Task: estimate the r2SCAN+rVV10 result for Sn3SeS2 [P-3m1].
Answer: real permittivity ε′ at 633 nm 20 and imaginary part of the dielectric function at 633 nm 31

Task: estimate the r²SCAN result for CrRhAs [P6̄2m].
Answer: partial DOS of Cr 3d states at E_F per eV and Cr atom 0.42, partial DOS of Rh 4d states at E_F per eV and Rh atom 0.37, partial DOS of As 4s states at E_F per eV and As atom 0.028 and partial DOS of As 4p states at E_F per eV and As atom 0.18

Q: What does r2SCAN shifted to the HSE06 gap give for K₃TbSi₂O₇ [P6₃/mcm] (remark: 4f levels left out)?
A: The direct absorption edge (α = 1 μm⁻¹) is 6.32 eV, the calculated onset–gap separation (E_onset − E_gap) is 1.02 eV, the direct absorption edge (α = 10 μm⁻¹) is 7.58 eV, the optical absorption coefficient for vertical transitions at a wavelength of 589 nm is 0.00 per μm and the ideal solar cell efficiency η (thickness L = 0.5 μm, direct absorption) is 0.0 %.

Task: estimate the r²SCAN result for SrRhGa₃ [I4mm].
Answer: G 29.2 GPa, Young's modulus E 77.3 GPa, Poisson's coefficient ν 0.32, crystallographic density D_x 6.58 g/cm³, incompressibility K 71.9 GPa and universal anisotropy index A^U 0.40

Q: What does r2SCAN+rVV10 give for Rb₂Y₂NpSe₆ [C2/m]?
A: The NN Np–Se separation is 2.83 Å, the NN Y–Se separation is 2.87 Å and the NN Rb–Se separation is 3.43 Å.

Q: What does r²SCAN give for NiCrTiS₄ [Imma]?
A: The 3p-projected electron count per S site in the occupied bands is 4.7 and the centroid of the occupied S 3p PDOS (E_F = 0) is -4.06 eV.

Task: estimate the r2SCAN+rVV10 result for KTl2PO4 [Pmn21].
Answer: in-plane m_e* 0.44 m_e, DOS effective mass m_d* of the conduction band 0.62 m_e, effective density of states in the conduction band at 300 K 1.2e+19 per cm³, gap to the next-higher conduction band 1.27 eV, hole effective mass m_h* 0.68 m_e and in-plane hole mass 0.50 m_e

Task: estimate the r²SCAN result for ZrTa₃C₄ [Pm3̄m].
Answer: bulk modulus B 311 GPa